[r²SCAN on HSE06 geometries] low quartz (SiO2), Ga_Si-N_O associate, charge +1, spin 1/2, about C1 symmetry, nucleus: O with 2 Si at 1.58 to 1.61 Å, 3.55 Å from the atom with the most spin: e²qQ/h for ¹⁷O = -4.99 MHz, spin density integrated over the atom's Voronoi cell = 0.011 electrons
[r²SCAN on HSE06 geometries] monoclinic HfO2 in P2_1/c, monoclinic, Mo_i, charge +1, spin 1/2, about C1 symmetry, nucleus: O with 1 Mo at 2.10 Å and 3 Hf at 2.10 to 2.18 Å, 2.1 Å from the atom with the most spin: e²qQ/h for ¹⁷O = -2.09 MHz, spin density integrated over the atom's Voronoi cell = 0.024 electrons